First-principles data

At the r2SCAN+rVV10 level, a film of cubic Li₂S (111) on cubic InP (111)A, coincidence cell 3 shows a work of separation of 0.819 J m-2, a minimum atom–atom distance between film and substrate of 2.51 Å and a potential step due to the interface dipole of -1.01 eV.